First-principles data

According to TPSS, Ag3Au3Sn2 (R3m, No. 160) (using the Ag3Cu3Sn2 cell parameters) has a N(E) within ~0.2 eV of EF of 0.243 states/eV per atom.

At the hybrid DFT (HSE06) level, Mg4IrPtAl2 (P-6m2) (at 6 GPa) shows a V/N of 17 Å³/atom.

At the DFT (r2SCAN) level, BaHgAsF (P4/nmm) shows a ΔHf of -1.9 eV per atom.

According to r2SCAN+rVV10, Al3B3N4P2 (P3m1, No. 156) has a V/N of 11 Å³/atom.